Computed values

Within GGA-PBEsol, a neutral nitrogen vacancy in ScMn4N5 (space group No. 71) (in the nitrogen-rich limit) is found to have a defect formation energy of 0.21 eV.
Within r²SCAN, a neutral scandium vacancy in ScH2Br (space group No. 29) (in the scandium-rich limit) is found to have a defect formation energy of 5.13 eV.
A neutral barium vacancy in Ba5Ge2N6 (space group No. 15) (in the barium-rich limit) was studied in r2SCAN+rVV10, where its defect formation energy equals 4.50 eV.
Within r²SCAN, a neutral O vacancy in Ru2Nb3O10 (space group P42/mnm) (O-rich) is found to have a defect formation energy of 4.39 eV.
Within r²SCAN, a neutral carbon vacancy in GaVTiC (space group No. 62) (in the carbon-rich limit) is found to have a defect formation energy of 3.30 eV.
Within r2SCAN+U, a neutral Mo vacancy in YMoO3 (space group Pnma) (Mo-rich) is found to have a defect formation energy of 2.73 eV.
Within r²SCAN, a neutral nickel vacancy in PdNi2Ta (space group No. 139) (in the nickel-rich limit) is found to have a defect formation energy of 1.92 eV.
Within r²SCAN, a neutral oxygen vacancy in Y2Ge2O7 (yttrium pyrogermanate) (space group No. 12) (in the oxygen-rich limit) is found to have a defect formation energy of 3.67 eV.
Within r2SCAN+rVV10, a neutral selenium vacancy in Cd2Sr4As2Se3 (space group No. 164) (in the selenium-rich limit) is found to have a defect formation energy of 5.19 eV.
Within r²SCAN, a neutral copper vacancy in VCu2CsTe4 (space group No. 28) (in the copper-rich limit) is found to have a defect formation energy of 0.98 eV.
A neutral indium vacancy in Ti6In2N7 (space group No. 164) (in the indium-rich limit) was studied in r²SCAN, where its defect formation energy equals 0.42 eV.
Within r²SCAN, a neutral cadmium vacancy in ordered Mg0.5Cd0.5SnAs2 (space group No. 82) (in the cadmium-rich limit) is found to have a defect formation energy of 2.70 eV.
Within r2SCAN+rVV10, a neutral selenium vacancy in CdAcAsSe (space group No. 59) (in the selenium-rich limit) is found to have a defect formation energy of 4.34 eV.
A neutral indium vacancy in ordered InTe0.75Se0.25 (space group No. 13) (in the indium-rich limit) was studied in r2SCAN+rVV10, where its defect formation energy equals 0.22 eV.
A neutral sulfur vacancy in Th3Cu2S7 (space group No. 173) (in the sulfur-rich limit) was studied in r²SCAN, where its defect formation energy equals 3.96 eV.
A neutral zirconium vacancy in Bi15Co13Zr15 (space group No. 44) (in the zirconium-rich limit) was studied in r²SCAN, where its defect formation energy equals 0.18 eV.
A neutral oxygen vacancy in AgAlO2 (silver aluminate) (space group No. 194) (in the oxygen-rich limit) was studied in r²SCAN, where its defect formation energy equals 5.04 eV.
A neutral oxygen vacancy in Ba3V2O8 (barium orthovanadate) (space group No. 166) (in the oxygen-rich limit) was studied in r²SCAN, where its defect formation energy equals 5.50 eV.
Within HSE, a neutral oxygen vacancy in Cu2Y2O5 (space group No. 33) (in the oxygen-rich limit) is found to have a defect formation energy of 3.24 eV.
Within r²SCAN, a neutral iron vacancy in Rh2Ni4FeMn (space group No. 99) (in the iron-rich limit) is found to have a defect formation energy of 1.81 eV.
Within r²SCAN, a neutral N vacancy in CaZr20Nb6N27 (space group Fm-3m) (N-rich) is found to have a defect formation energy of 0.60 eV.
Within r²SCAN, a neutral Pd vacancy in TiNi3-type ThPd3 (space group P63/mmc) (Pd-rich) is found to have a defect formation energy of 1.80 eV.
Within r²SCAN, a neutral O vacancy in cubic perovskite BaMoO3 (space group Pm-3m) (O-rich) is found to have a defect formation energy of 5.76 eV.
Within r²SCAN, a neutral oxygen vacancy in Nb4Sc4Ba7RbO24 (space group No. 115) (in the oxygen-rich limit) is found to have a defect formation energy of 0.18 eV.
A neutral O vacancy in NiRh3O8 (space group Fmmm) (O-rich) was studied in r²SCAN, where its defect formation energy equals 0.98 eV.
A neutral copper vacancy in ZrCuTlS3 (space group No. 63) (in the copper-rich limit) was studied in r²SCAN, where its defect formation energy equals 0.94 eV.
A neutral platinum vacancy in Bi3Pt2 (space group No. 148) (in the platinum-rich limit) was studied in r²SCAN, where its defect formation energy equals 0.46 eV.
Within r2SCAN+U, a neutral oxygen vacancy in CoHf4As6O24 (space group No. 148) (in the oxygen-rich limit) is found to have a defect formation energy of 2.57 eV.
A neutral nitrogen vacancy in Y4O3N2 (space group No. 63) (in the nitrogen-rich limit) was studied in r²SCAN, where its defect formation energy equals 3.63 eV.
Within r²SCAN, a neutral oxygen vacancy in ilmenite-type magnesium metagermanate (space group No. 148) (in the oxygen-rich limit) is found to have a defect formation energy of 5.41 eV.
Within r²SCAN, a neutral palladium vacancy in Sn2Pd (space group No. 225) (in the palladium-rich limit) is found to have a defect formation energy of 1.65 eV.
Within r²SCAN, a neutral N vacancy in Zr24RuW7N48 (space group Cm) (N-rich) is found to have a defect formation energy of 0.43 eV.